Compound, Symmetry, Case, Method, Result
CdCl2, "Fdd2, no. 43", -, HISS+SOC, electron effective mass 0.46 m_e
WNbV2C3, "Cm, no. 8", -, HSEsol, calculated electronic band gap 0.0 eV
YScRhPt (110), "P4mm, no. 99", 4.7 Å film, PBEsol+DMFT, max. long-lived d moment (PM state) 0.048 μB; max. instantaneous d moment 1.165 μB; m*/m_band 1.017
YMnSiN, "P4/nmm, no. 129", -, vdW-DF2, magnetization M 0.3 μ_B/atom